Calculated properties

Within PBE, Bi replacing Si (Bi_Si) (site 1 of 5) in trigonal GeSi5C5Sn (No. 156) (1 out of 20) is found to have a substitution energy of 4.77 eV. Within PBE, Bi replacing Sn (Bi_Sn) (site 2 of 2) in orthorhombic Ag3Zn3Sn2 (No. 25) (1 out of 8) is found to have a substitution energy of 0.17 eV. Al replacing Pb (Al_Pb) in trigonal PbSi5 (No. 156) (1 out of 4) was studied in r²SCAN, where its substitution energy equals -1.11 eV. Si substituting for As in TaNbAsP (Imm2) (1 in 9) was studied in PBE (remark: doubtful), where its substitution energy equals 0.67 eV. Cl replacing Se (Cl_Se) in trigonal Ta3NbS7Se (No. 156) (1 out of 4) was studied in optB88-vdW (remark: doubtful: it includes the strain energy of another functional's geometry), where its substitution energy equals -1.39 eV. P replacing Te (P_Te) (site 3 of 3) in trigonal Ga4Te3Se (No. 164) (1 out of 18) was studied in r2SCAN+rVV10 (remark: doubtful: it includes the strain energy of another functional's geometry), where its substitution energy equals 0.78 eV. Within PBEsol, Sn substituting for Sb in Th2SbN2 (I4/mmm) (under -2% of biaxial strain in the (001) plane, 1 in 5) is found to have a substitution energy of 0.73 eV. Hg replacing Ga (Hg_Ga) in tetragonal TiCu6Ga (No. 123) (1 out of 4) was studied in rev-vdW-DF2 (remark: doubtful: it includes the strain energy of another functional's geometry), where its substitution energy equals 0.86 eV. Fe substituting for Co in CoNiSi4 (P4/mmm) (1 in 4) was studied in PBE, where its substitution energy equals 0.37 eV. Within PET-MAD-S 1.6 (machine-learned potential), Li replacing Pd (Li_Pd) in L10 PdAu (No. 123) (1 out of 16) is found to have a substitution energy of -1.46 eV. Li substituting for Cu in CaCu2O3 (Pmmn) (1 in 8) was studied in PBE, where its substitution energy equals -2.12 eV. Ge replacing In (Ge_In) (site 2 of 2) in rhombohedral In2GaAl2N5 (No. 160) (1 out of 6) was studied in PBEsol, where its substitution energy equals -0.17 eV. Within PET-OMat-S (machine-learned potential), Pb substituting for Ga (site 1 of 2) in InGa2Al3As6 (Pm) (1 in 4) is found to have a substitution energy of 1.32 eV. B replacing C (B_C) in hexagonal HfNbCN (No. 187) (1 out of 8) was studied in PBEsol, where its substitution energy equals 0.87 eV. Ag replacing Pb (Ag_Pb) in altaite (lead telluride) (1 out of 16) was studied in PBEsol (remark: doubtful), where its substitution energy equals 1.33 eV. Within PET-MAD-S 1.6 (machine-learned potential), Pb substituting for In (next to 4 As) in In2AlAs2Sb (Imm2) (1 in 10) is found to have a substitution energy of 1.18 eV. Mn replacing Sn (Mn_Sn) in hexagonal NbSnS2 (No. 194) (1 out of 8) was studied in PBEsol, where its substitution energy equals 1.08 eV. Ta replacing Ti (Ta_Ti) in 1T-titanium diselenide (biaxial ε∥ = -3.6% on (0001), doping level 1/9) was studied in LDA (remark: doubtful: it includes the strain energy of another functional's geometry), where its substitution energy equals 0.92 eV. Within SevenNet-l3i5 (machine-learned potential), Zn replacing Mg (Zn_Mg) in cubic LiMgPtSn (No. 216) (1 out of 8) is found to have a substitution energy of 0.54 eV. As replacing Se (As_Se) (site 3 of 4) in monoclinic MgZn4SSe4 (No. 8) (1 out of 12) was studied in PBE (remark: doubtful), where its substitution energy equals 2.64 eV. Sn replacing In (Sn_In) (next to 1 P and 3 Sb) in trigonal In3PSb2 (No. 156) (1 out of 12) was studied in SCAN (remark: doubtful: it includes the strain energy of another functional's geometry), where its substitution energy equals 0.81 eV. Within rev-vdW-DF2, Zn replacing In (Zn_In) in trigonal InGa3S4 (No. 156) (1 out of 4) (remark: doubtful: it includes the strain energy of another functional's geometry) is found to have a substitution energy of 0.53 eV. S replacing Se (S_Se) in cubic NiSe2 (nickel diselenide) (No. 205) (1 out of 16) was studied in r²SCAN (remark: doubtful: it includes the strain energy of another functional's geometry), where its substitution energy equals 0.05 eV. Within r²SCAN, Li replacing Hg (Li_Hg) in rhombohedral HgZnSTe (No. 160) (1 out of 7) (remark: doubtful) is found to have a substitution energy of -1.39 eV.